Simulation summary

[r2SCAN meta-GGA] CoIrPt2 (R3m): Co spin moment magnitude (with SOC) = 2.15 Bohr magnetons, Ir spin moment magnitude (with SOC) = 0.34 Bohr magnetons
[r2SCAN+U+rVV10] Cs2WBr6 (Fm-3m): W spin moment magnitude (with SOC) = 1.38 Bohr magnetons
[r2SCAN+rVV10] RbTl3U2Se6 (C2/m): U spin moment magnitude (with SOC) = 1.82 Bohr magnetons
[r2SCAN meta-GGA] ScPaS3 (Cmcm): Pa spin moment magnitude (with SOC) = 1.02 Bohr magnetons